Computed values

| formula | case | theory | remark | ⁷Li Fermi contact coupling A_iso [MHz] | lithium-7 axial hyperfine parameter (A∥ − a_iso)/2 [MHz] | nuclear quadrupole coupling constant of lithium-7 [MHz] | integrated spin magnetization in the atom's Voronoi volume [electrons] |
|---|---|---|---|---|---|---|---|
| c-Si | gold–lithium complex (Au_Si–Li_i), charge 0, spin 1, about C3v symmetry, nucleus: Li with 9 Si at 2.47 to 2.76 Å and 1 Au at 2.48 Å, part of the defect, 2.48 Å from the atom with the most spin | PBEsol on HSE06 geometries | the ground state is unsure | -0.67 | 0.13 | 0.13 | 0.031 |
| monoclinic Ga2O3 | lithium–silicon complex (Li_Ga–Si_Ga), charge +1, spin 1, on the Ga site with 4 O at a mean 1.84 Å and the Ga site with 4 O at a mean 1.84 Å, about C1 symmetry, nucleus: Li with 4 O at 1.84 to 1.97 Å, part of the defect, 1.97 Å from the atom with the most spin | r2SCAN on HSE06 geometries | - | -2.88 | -1.40 | -0.14 | -0.007 |